Calculated properties

Formula; Case; Method; Result
Pca2₁ HfO₂ with 12.5% Ti on the cation sites; (111) film at -2% biaxial strain, one quasi-random Hf28Ti4O64 cell; r²SCAN+rVV10; "volume per cation site 31.73 Å³; mean polar displacement of the anions from their fluorite sites 0.303 Å; mean in-plane stress (positive if tensile) -8.8 GPa"
Pca2₁ ZrO₂ with 6.25% Ti on the cation sites; (001) film at +2% biaxial strain, one quasi-random Zr30Ti2O64 cell, uniform polarization reversal with oxygen crossing the cation planes, through Pbcm; r²SCAN+rVV10; "volume per cation site (at the transition state) 33.47 Å³; theoretical band gap (at the transition state) 3.2 eV"
Pca2₁ Hf₀.₅Zr₀.₅O₂ with 6.25% Sn on the cation sites; (001) film at +2% biaxial strain, one quasi-random Hf15Zr15Sn2O64 cell; r²SCAN+rVV10; "volume per cation site 34.53 Å³; mean polar displacement of the anions from their fluorite sites 0.247 Å; mean in-plane stress (positive if tensile) 7.6 GPa"
lutetium-doped Al₀.₆₇Sc₀.₃₃N, rocksalt phase, doping level 8.33% of cation sites; stress-free, one quasi-random Al28Sc16Lu4N48 cell; r²SCAN+rVV10; volume per cation site 19.61 Å³